First-principles data

DD-r²SCANH run on ordered Mg0.5Cd0.5Te [R3m], Ga-on-Mg substitution (site 1 of 2), 1 in every 8 substituted (remark: doubtful) finished: total spin magnetic moment of the cell = 0.500 μB, largest local spin magnetic moment μ_spin = 0.130 μB
BLYP run on AgAlSe2 [P42/m], Si-on-Al substitution, 1 in every 8 substituted (remark: doubtful: it includes the strain energy of another functional's geometry) finished: energy of substitution = 2.99 eV